Calculated properties

At the r2SCAN meta-GGA level, BAs (F-43m) at 3.12% Si occupancy of the As site (1.1×10²¹ Si atoms per cm³) (periodic charge-neutral doping, pristine r2SCAN lattice constants) (remark: the same calculation in HSE06 missed its lab check) shows a relative spin-orbit correction to the hole conductivity mass (host bands held rigid, equal hole density) of 10 %. At the r2SCAN meta-GGA level, the F-43m InSb host with zinc incorporated at 1.56% of the indium lattice positions (2.3×10²⁰ cm⁻³) (neutral dopant superlattice, r2SCAN+rVV10 cell parameters of the undoped host) (remark: the same calculation in HSE06 missed its lab check) shows a relative spin-orbit correction to the hole conductivity mass (host bands held rigid, equal hole density) of 20 %. According to r2SCAN on r2SCAN+rVV10 geometries, HfS$_2$ (P-3m1) with 1.04% N substitution for S (3.1×10²⁰ cm⁻³) (layered bulk, ordered array of neutral dopants, undoped r2SCAN+rVV10 cell) (remark: the same calculation in HSE06 missed its lab check) has a relative spin-orbit correction to the hole conductivity mass (host bands held rigid, equal hole density) of 3 %. At the r2SCAN meta-GGA level, P-4m2 Si$_3$Ge with 2.5×10²⁰ Ga atoms/cm³ occupying 0.694% of the Si positions (ordered alloy host, neutral periodic dopants, site surrounded by 2 Si and 2 Ge, undoped r2SCAN lattice kept, Wyckoff site symmetry mm2) (remark: the same calculation in HSE06 missed its lab check; another form is close in energy, and other methods may prefer it) shows a relative spin-orbit correction to the hole conductivity mass (host bands held rigid, equal hole density) of 11 %. According to r2SCAN meta-GGA, 7.6×10²⁰ cm⁻³ Se-doped SiC (polytype 3C, F-43m, C-site dopant fraction 1.56%) (periodic charge-neutral doping, pristine r2SCAN lattice constants) (remark: the same calculation in HSE06 missed its lab check) has a change in the electron optical mass on including SOC (rigid bands of the undoped host filled with as many electrons) of 0.0 %.